Simulation summary

compound; space group; method; modulus of elasticity in shear [GPa]; E [GPa]; Poisson's ratio; volumetric mass density [g cm⁻³]; bulk modulus [GPa]; universal anisotropy; measured
K3VO3S; P2_1/m; r²SCAN; 15.3; 38.1; 0.24; 2.49; 22.0; 0.83; -
FeIn2S4; Fd-3m; r²SCAN; 30.3; 80.3; 0.33; 4.56; 77.1; 0.91; density = 4.67 g/cm³ (indite)
SrZn3(CO3)4; R32; r²SCAN; 27.9; 77.5; 0.39; 4.12; 110; 1.2; -
Ti3ZnCN; P-3m1; r²SCAN; 115; 279; 0.22; 5.33; 163; 0.16; -